## formation of MoO2(SiCl3)Cl from MoO2Cl2 and SiCl2 via gas-phase insertion
ωB97X-D3(BJ) results
r(Mo–Cl) of the reacting bond in the first reactant: 2.24 Å
Mayer bond index for the Mo-Cl bond that reacts in the first reactant: 1.00
atomic charge of Mo in the first reactant from Hirshfeld population analysis: 0.89 e

## gaseous MoClBr2⁻, quintet, anion of: dibromochloromolybdenum
ωB97X-D3(BJ) results
r(Mo-Cl): 2.391 Å
shortest center-to-ligand Mo-Br distance: 2.486 Å
largest Mo–Br separation between centre and ligand: 2.536 Å
angle Br-Mo-Br: 107 deg
smallest angle subtended at molybdenum by its bromine and chlorine neighbours: 106 deg
largest Br–Mo–Cl bond angle: 147 deg

## gas-phase ligand-exchange reaction MoCl5 + SiH3N(CH3)2 → Mo(N(CH3)2)Cl4 + SiH3Cl
ωB97X-D3(BJ) results
r(Mo–Cl) of the reacting bond in the first reactant: 2.28 Å
Mayer bond index for the Mo-Cl bond that reacts in the first reactant: 1.13
atomic charge of Mo in the first reactant from Hirshfeld population analysis: 0.65 e
length of the silicon–nitrogen bond that reacts in the second reactant: 1.72 Å
Mayer bond order of the reacting Si-N bond in the second reactant: 1.11
Hirshfeld partial charge on the Si atom of the second reactant: 0.34 e

## formation of MoO2(N(CH3)2)Cl and SiH3Cl from MoO2Cl2 and SiH3N(CH3)2 in the gas phase
ωB97X-D3(BJ) results
r(Mo–Cl) of the reacting bond in the first reactant: 2.24 Å
Mayer bond index for the Mo-Cl bond that reacts in the first reactant: 1.00
atomic charge of Mo in the first reactant from Hirshfeld population analysis: 0.89 e
length of the silicon–nitrogen bond that reacts in the second reactant: 1.72 Å
Mayer bond order of the reacting Si-N bond in the second reactant: 1.11
Hirshfeld partial charge on the Si atom of the second reactant: 0.34 e